Simulation summary

C substituting for Si at the coincidence interface of Si-terminated CoSi2(111) with Ti(0001), substituting on the most compressed Si site, one solute atom per 0.86 nm², matched at 7:12 surface cells, rotated by 10.9°, Ti strained by -2.2% and -2.2%
functional: r²SCAN
remark: not checked against measurements; an idealized interface, with no sites tried inside the Ti; the partner has distorted; the host has moments that may be an artifact; the interface was relaxed in a higher electronic state
segregation energy relative to a substitutional site in bulk CoSi2 (negative = favorable segregation): -1.56 eV

WF6 on p(2×2)-O/Ir(111), 0.25 ML O in fcc hollows, coverage 0.98 per nm², intact
functional: vdW-DF2
remark: partly dissociated, with a bond stretched by over 18%; a bond of the surface opens
minimum W-O distance between adsorbate W and surface O: 1.82 angstrom

(3 NH2 + 1 NH3) per 4 top Al atoms on AlN(0001), inhibitor layer of butylphosphonic acid (bound by BuPO3H2 → PC4H10O3* + H*), 1.00 nm² cell
functional: rev-vdW-DF2//r2SCAN+rVV10
remark: r2SCAN+rVV10 missed its lab check on layers' densities and losses; the polar slab has an unscreened field; this layer may not form
areal density at saturation (limit: no sites left, or further molecules bound more than 0.5 eV less strongly than the first): 4.0 molecules per nm²

c-In2O3, pair made of carbon incorporated on the oxygen sublattice and carbon incorporated on the oxygen sublattice, in its lowest form at each charge
functional: DD-r2SCAN
remark: not checked against measurements
lowest eigenvalue of the elastic dipole tensor in charge state +4, with the Fermi level at the VBM (positive for lattice expansion): 23.0 eV
elastic dipole tensor, middle principal component, q = +4, E_F at VBM, positive if the defect expands the lattice: 24.5 eV
highest principal component of the elastic dipole tensor, P_max (charge state +4, Fermi level at the valence band maximum, positive for expansion of the host): 27.5 eV